First-principles data

We ran DFT (r2SCAN) on a neutral Zr vacancy (site 3 of 4) in Zr7C2N5 [C2/m] (42-atom cell) and found that its average outward movement of the atoms coordinating the defect site is 0.143 angstrom and its maximum atomic displacement in the host lattice is 0.164 angstrom.
When the neutral point defect v(S) in Eu2O2S [P-3m1] (cell size N_atoms = 30) is calculated with DFT (PBEsol), the average outward movement of the atoms coordinating the defect site is 0.128 angstrom and the maximum atomic displacement in the host lattice is 0.129 angstrom.